Simulation summary

compound & space group & system & theory & result \\
\hline
diamond cubic elemental silicon & Fd-3m & Au(Si)–H(i) complex, q = -1, S = 1/2, approximately C1 symmetry & DD-PBE0 on HSE06 geometries & net spin on all the Au atoms 0.15 electrons; net spin on all the H atoms 0.02 electrons; net spin on all the Si atoms 0.83 electrons \\
α-quartz silicon(IV) oxide & - & Au(Si) defect, q = -2, S = 1/2, approximately C1 symmetry & DD-PBE0 on HSE06 geometries & net spin on all the Au atoms 0.66 electrons; net spin on all the O atoms 0.33 electrons; net spin on all the Si atoms 0.01 electrons \\